Calculations on AgCrO₄ (space group C2/c) with r²SCAN+U yield a volumetric mass density of 3.81 g/cm^3 and an energy above the convex hull of competing phases of 66 meV per atom.
With r²SCAN, we obtain for FeNiAs (space group P-62m) a volumetric mass density of 8.14 g/cm^3.
With PBE, we obtain for PrRe₄Si₂ (space group Pnnm) a volumetric mass density of 13.40 g/cm^3, an energy above the convex hull of competing phases of 24 meV per atom and a DOS at the Fermi level of 0.46 per eV per atom.
Calculations on AgTaCl7 (space group P21/m) with r²SCAN+rVV10 yield a volumetric mass density of 3.58 g/cm^3, an energy above the convex hull of competing phases of 28 meV per atom and an E_coh per atom of 3.56 eV per atom.